r²SCAN gives ZnAs2N4 in Fd-3m a calculated density of 6.34 g/cm^3, an energy relative to the most stable decomposition products of 404 meV/atom and a cohesive energy of the solid of 3.47 eV atom⁻¹. r2SCAN, for the best-conducting or the mean polarisation gives orthorhombic AuCaZn in Pnma (wavelength: 633, thickness: 10) an energy ħω_pl of the lowest plasma resonance (highest-conductivity or mean polarisation) of 8.30 eV. r²SCAN predicts that monoclinic CrHfKS4 in P2/m has an electron band mass of 0.81 m_0. the learned potential PET-MAD, at its own relaxed structure and not DFT's predicts that Tl2BaBr4 in Cmcm has a MLIP-relaxed volume of 37.21 Å³ per atom, a formation energy from a machine learning potential at its own optimized geometries of -1.644 eV atom⁻¹ and an energy relative to competing phases from a machine-learning potential at its own optimized geometries of 23 meV/atom.